The (11-20) surface of BaSrZn2Sn2 in P-3m1 (4.6 Å film) was studied in hybrid DFT (HSE06), where its calculated band gap equals 0.75 eV. a RuTa₄(110) slab in I4/m (15.3 Å film) was studied in DFT (r2SCAN), where its N(E) within ~0.2 eV of E_F equals 0.890 states/eV per atom. Within DFT (PBEsol), a hexagonal Gd₂O₂S(112̄0) slab in P3̄m1 (5.7 Å film) is found to have a net magnetic moment μ of 2.80 μB per atom. a SnAu₂BaSb(100) slab in I4̄m2 (9.4 Å film) was studied in r2SCAN+D3(BJ)-ATM, where its surface energy σ equals 0.74 J/m². Within HISS, the (010) surface of Cd2HgTe3 in Cc (6.9 Å film) is found to have a VBM depth below vacuum of 5.89 eV. Within HSE12, a Sn₂RhLa(001) slab in Cmcm (4.6 Å film) is found to have an electron work function of 4.05 eV. Within hybrid DFT (HSE06), a GdS₂(001) slab in P2₁/c (3.9 Å film) is found to have a largest local spin magnetic moment μ_spin of 7.006 Bohr magnetons. Within DFT (r2SCAN), an In₂V₃HfC₂(112̄0) slab in P3m1 (4.6 Å film) is found to have a N(E) within ~0.2 eV of E_F of 0.368 states/eV per atom. Au in Fm3̄m was studied in vdW-DF2, where its N(E) within ~0.4 eV of E_F equals 0.287 states/eV per atom. Within DFT (PBEsol), a neutral carbon interstitial in ordered Hf₀.₅Zr₀.₅Zn in P4/mmm (32-atom cell, from the pure elements) is found to have a formation energy E_f of 0.19 eV. Within hybrid DFT (HSE06), a neutral missing hafnium atom (next to 6 N) in NbHfCN in P3m1 (32-atom cell) is found to have a N(E) within ~0.4 eV of E_F of 0.271 states/eV per atom. Within hybrid DFT (HSE06), Bi₃In₃TeSe₅ in Cm is found to have an average volume per atom of 31.1 Å^3/atom.